DFT results

Task: estimate the RPBE result for a 2D sheet of Al4PN3.
Answer: energy of formation -0.42 eV/atom